Computed values

At the r²SCAN level, an O atom (bonded to 4 Ga; 2.47 Å from the defect) at an O vacancy holding one H (charge -1; as H on metal; the missing O was bonded to 3 Ga; nearest metals Ga at 1.3 Å, Ga at 1.6 Å, Ga at 2.6 Å, Ga at 3.5 Å and Ga at 3.5 Å) in Ga2O3 in the amorphous phase (remark: such values missed their lab check; a learned potential made the glass; metals trap two of the electrons, and in HSE06 such forms are almost never as stable as charge +1) shows a C_Q (e²qQ/h) of ¹⁷O of -1.80 MHz and a η (EFG) of 0.78.